First-principles data

| crystal | space group | theory | density of states at the Fermi energy [per eV per atom] |
|---|---|---|---|
| LiPtGa2 | Fm-3m | r2SCAN | 0.21 |
| Y2InP | R-3m | r2SCAN+rVV10 | 0.43 |
| V2RuB2 | P4/mbm | r2SCAN | 0.70 |
| WPt12In3 | P4/mmm | r2SCAN | 0.50 |
| Zr5AuIn4 | P4/mmm | r2SCAN | 0.55 |
| BaCu5In2 | Immm | r2SCAN | 0.43 |
| Pd5GeAs | P4/mmm | r2SCAN | 0.41 |
| La5PdGe2 | Pbam | r2SCAN | 0.63 |
| CaPtAg | Cmcm | r2SCAN | 0.30 |
| Zr5Ga2Se2 | Cmce | r2SCAN | 0.35 |
| La3AuGe2 | Pnma | r2SCAN | 0.48 |
| La2Ni2GaAl | Pm | r2SCAN | 0.75 |
| LaAgGa6 | P4/mmm | r2SCAN | 0.21 |
| AuSb2As | Pmm2 | r2SCAN | 0.31 |
| CaPtGe | Pnma | r2SCAN | 0.41 |
| Rb2Au3 | Immm | r2SCAN | 0.19 |
| HoTiSi | P4/nmm | r2SCAN | 0.41 |
| Pd5CuAu4 | P4/mmm | r2SCAN | 0.49 |
| Sn2TaNbTe4 | P-6m2 | r2SCAN+rVV10 | 0.49 |
| Ca2Y3Se6 | C2/m | r2SCAN+rVV10 | 0.24 |
| Sr8Co8O23 | Fmm2 | r2SCAN+U | 0.087 |
| HfW2Fe9 | R-3m | r2SCAN | 0.57 |
| OsO2 | P4_2/mnm | r2SCAN | 0.35 |
| Sc4V2Ge3C3 | C2/c | r2SCAN | 0.44 |
| La2MgRh3Sb4 | P-4m2 | r2SCAN | 0.38 |
| Ce3Pt3Bi4 | I-43d | r2SCAN+rVV10 | 1.01 |
| CaAu5Al2 | Immm | r2SCAN | 0.31 |
| H2Te | P2_1/m | r2SCAN+rVV10 | 0.14 |
| Y2Pt3Sn5 | Ibam | r2SCAN | 0.32 |
| Tl2Ra3O6 | I4/mmm | r2SCAN | 0.075 |
| Rh2ZnSn | Fm-3m | r2SCAN | 0.53 |
| RbAgMn2Br8 | P-3 | r2SCAN+U+rVV10 | 0.20 |